Calculated properties

* La4PSe2S in No. 139: vdW-DF3-opt1 atomic volume 26.7 A^3/atom
* Zr3Ni in No. 63, (100) surface plane, 8.0 Å thick layer: DFT-LDA electron work function 3.64 eV
* Ta2MoSi2 in No. 127: r²SCAN density of states within about 0.2 eV of the Fermi energy 0.524 states/eV per atom
* Sr3LiIn2 in P2/m: MACE-MPA-0 (machine-learned potential) G_VRH 15.69 GPa, E_Hill 38.29 GPa, ν_VRH 0.220, polycrystalline longitudinal sound velocity 3.315 km s⁻¹, polycrystalline transverse sound velocity 1.986 km s⁻¹, elastic Debye temperature θ_D 200.5 K
* SmTl3 in Pm-3m, (111) surface, 5.5 Å film: r2SCAN+SOC electron work function 3.44 eV
* Ti4InSiC2 in No. 187, (11-20) surface plane, 6.1 Å thick layer: GGA-PBEsol density of states within about 0.2 eV of the Fermi energy 0.682 states/eV per atom
* Nb5Rh in No. 10: GGA-PBEsol atomic volume 16.8 A^3/atom
* Fe14CoPt in Pm-3m, neutral Fe vacancy (site 1 of 3), 32-atom cell, from the pure elements: PET-OMat-S (machine-learned potential) defect formation enthalpy ΔH_f 2.00 eV
* VO in No. 129: GGA-PBEsol calculated energy gap 0.00 eV
* BaCaCuAl in R3m, neutral Cu vacancy, 28-atom cell: rev-vdW-DF2 density of states within about 0.4 eV of the Fermi energy 0.953 states/eV per atom
* Cr3N in No. 182, (11-20) surface plane, 9.2 Å thick layer: GGA-PBEsol γ_surf 3.28 J m-2
* MoIr in No. 51: MS1 density of states within about 0.4 eV of the Fermi energy 0.630 states/eV per atom
* HfZr2 in No. 191, (10-11) surface plane, 10.0 Å thick layer: r²SCAN γ_surf 1.95 J m-2
* Hf2As in No. 189: GGA-PBEsol min. optical phonon freq. at Γ (imag. as negative) -65.59 cm-1
* Mg2Rh in No. 189: HSEsol density of states within about 0.2 eV of the Fermi energy 0.267 states/eV per atom
* CaRh2O6 in P-31m: r²SCAN a 5.154 Å, lattice constant c 4.939 Å